* K₃RuO₄ (I4̄2m, no. 121): a test of r2SCAN's magnetic order (no splitting calculated) mean altermagnetic spin-splitting energy calculated with the HSE06 hybrid functional 0.000 eV
* RbMnF₅ (C2/c, no. 15): a study of an altermagnet's splitting in HSE06 (with r2SCAN+U's k-mesh correction) (remark: from a coarse k-mesh) mean altermagnetic spin-splitting energy calculated with the HSE06 hybrid functional 0.017 eV
* Mn₃HF₅ (Pmn2₁, no. 31): a study of an altermagnet's splitting in HSE06 (with r2SCAN's k-mesh correction) mean altermagnetic spin-splitting energy calculated with the HSE06 hybrid functional 0.026 eV
* NiMn(AsO4)F (C2/c): a study of an altermagnet's splitting in HSE06 (with r2SCAN+U's k-mesh correction) mean altermagnetic spin-splitting energy calculated with the HSE06 hybrid functional 0.086 eV
* Co₂FeCl₆ (Pnnm, no. 58): a study of an altermagnet's splitting in HSE06 (with r2SCAN+U+rVV10's k-mesh correction) (remark: from a coarse k-mesh) mean altermagnetic spin-splitting energy calculated with the HSE06 hybrid functional 0.043 eV
* iron(III) antimonate (FeSbO₄) (P4̄2₁m, no. 113): a study of an altermagnet's splitting in HSE06 (with r2SCAN's k-mesh correction) (remark: from a coarse k-mesh) mean altermagnetic spin-splitting energy calculated with the HSE06 hybrid functional 0.140 eV
* cobalt hydroxyfluoride (Co(OH)F) (Pmn2₁, no. 31): a study of an altermagnet's splitting in HSE06 (with r2SCAN+rVV10's k-mesh correction) mean altermagnetic spin-splitting energy calculated with the HSE06 hybrid functional 0.028 eV
* ReOF₂ (Cc, no. 9): a study of an altermagnet's splitting in HSE06 (with r2SCAN's k-mesh correction) mean altermagnetic spin-splitting energy calculated with the HSE06 hybrid functional 0.024 eV
* CoSb2O6 (P42/mnm): a test of r2SCAN's magnetic order (no splitting calculated) mean altermagnetic spin-splitting energy calculated with the HSE06 hybrid functional 0.000 eV
* BiMnO(AsO₄) (C2/c, no. 15): a test of r2SCAN+U's magnetic order (no splitting calculated) mean altermagnetic spin-splitting energy calculated with the HSE06 hybrid functional 0.000 eV
* ordered MnSe₀.₅S₀.₅ (R3̄m, no. 166): a test of r2SCAN+rVV10's magnetic order (no splitting calculated) mean altermagnetic spin-splitting energy calculated with the HSE06 hybrid functional 0.000 eV
* MnFe₂InO₄(OH)₄ (P2₁, no. 4): a study of an altermagnet's splitting in HSE06 (with r2SCAN's k-mesh correction) (remark: from a coarse k-mesh) mean altermagnetic spin-splitting energy calculated with the HSE06 hybrid functional 0.052 eV